## InAlP2 (P-4m2), +3% biaxial strain in the (100) plane
GFN1-xTB (tight binding) results
mean atomic volume: 24.7 A^3/atom